DFT results

When thiospinel CuZr2S4 is calculated with linear response in r²SCAN, the electron-phonon coupling strength is 0.50.